Simulation summary

NbS2Cl2 (C2/m) by PBE0 (remark: it relaxed far from the starting structure) -> calculated smallest direct band-gap energy E$_g$,dir 3.42 eV